First-principles data

Compound	System	Functional	Remark	Result
the gas-phase reaction Ba(guan)2 → Ba(guan) + guan	guan: N,N'-diisopropyl-2-dimethylamidoguanidinato	ωB97M-V//PBE0-D3(BJ)	not checked against measurements	BDE at 298 K 393.6 kJ mol⁻¹; free energy change ΔG for the reaction at 298 K, 1 bar 331 kJ mol⁻¹; free energy change ΔG for the reaction at 500 K, 1 bar 286 kJ mol⁻¹; free energy change ΔG for the reaction at 700 K, 1 bar 241 kJ mol⁻¹
In-Ga-O in the amorphous phase (In:Ga at. ratio 1:1)	Ga atom (bonded to 4 O; 4.00 Å from the defect) at an O vacancy (charge 0; the missing O was bonded to 2 In and 1 Ga; nearest metals Ga at 1.7 Å, In at 1.9 Å, In at 2.0 Å, Ga at 3.7 Å and In at 3.7 Å)	HSE06 on r2SCAN geometries	such values missed their lab check; a learned potential made the glass; the structure isn't a minimum in HSE06	⁷¹Ga NMR quadrupolar coupling parameter C_Q -20.4 MHz
D022-TiGa3	(110) single crystal, in-plane transport perpendicular to [1-11], fully diffuse surface scattering (p = 0)	r2SCAN + a Boltzmann size-effect model	not checked against measurements; its bulk resistivity comes from a calculation that missed its lab check	film resistivity ρ at t = 5 nm, T = 295 K 19.9 micro-ohm cm; film resistivity ρ at t = 10 nm, T = 295 K 15.9 micro-ohm cm; film resistivity ρ at t = 20 nm, T = 295 K 13.8 micro-ohm cm
iPrOH adsorbed on a free monolayer of MoS2	associative (non-dissociative) adsorption at 0.72 nm⁻²	r2SCAN+rVV10	-	shortest adsorbate-surface H(ads)···S(surf) contact (non-bonded) 2.81 angstrom